Simulation summary

Q: What does r²SCAN with semicore states give for an O atom (bonded to 1 In and 2 Ga at 1.84 to 2.24 Å) in amorphous InGaZnO4 cooled from the melt at 270 K/ps (defect-free, quenched sample 3) (remark: such values missed their lab check; a learned potential made the glass)?
A: The ¹⁷O quadrupolar coupling constant C_Q is 4.11 MHz.